{"formula": "amorphous multicomponent oxide with In, Ga and Zn cations in a mole ratio of 1:2:1", "case": "O atom (bonded to 2 Ga and 1 Zn; 3.31 Å from the defect) at an O vacancy (charge +2; the missing O was bonded to 1 Ga and 3 Zn; nearest metals Zn at 2.2 Å, Zn at 2.4 Å, Ga at 2.7 Å, Zn at 2.9 Å and In at 3.5 Å)", "xc": "r²SCAN", "remark": "not checked against measurements; a learned potential made the glass; without the cell's charged background, about 0.2 eV higher per unit of positive charge; with the core hole its sign may differ", "O 1s binding energy shift in the initial-state approximation, relative to the O mean in the pristine film [eV]": 0.10, "initial-state O 1s core-level binding energy shift relative to the same atom in the defect-free structure [eV]": 0.10}
{"formula": "tetragonal P42/nmc Hf₀.₅Zr₀.₅O₂ with La substituting 6.25% of the cation sites and charge-compensating vacancies on 1.56% of the O sites", "case": "epitaxially strained to the (111) plane of the polar phase at -3% biaxial strain, in its own lowest-energy orientation, single Hf₁₅Zr₁₅La₂O₆₃ SQS", "xc": "r²SCAN+rVV10", "remark": "the tetragonal cell is distorted, and is tetragonal only on average", "ECN of O": 3.1, "average bond length of O [Å]": 2.131}
{"formula": "reaction SOBr₂(g) → SBr₂(g) + O(g)", "xc": "PBE0-D3(BJ)//ωB97X-D3(BJ)", "remark": "not checked against measurements", "bond dissociation energy at 0 K [eV]": 4.24}
{"formula": "o-Hf₀.₅Zr₀.₅O₂(100) on a-SiO₂", "case": "O atom (bonded to 2 Hf at 2.06 to 2.11 Å and 1 Zr at 2.14 Å; 2.7 Å from the defect's centre; 5.7 Å into the orthorhombic Hf0.5Zr0.5O2 from the interface) at an O vacancy (charge +1; spin moment 1 μB; 3.0 Å into the orthorhombic Hf0.5Zr0.5O2 from the interface) in a stack", "xc": "PBEsol ΔSCF on HSE06 geometries", "remark": "atoms' shifts narrowly missed their lab check; one small model of the interface; the alloy is an ordered stand-in; the mean of any spin-split line", "core-level O 1s binding-energy shift (relative to the mean line inside the orthorhombic Hf0.5Zr0.5O2 without the defect) [eV]": 0.09}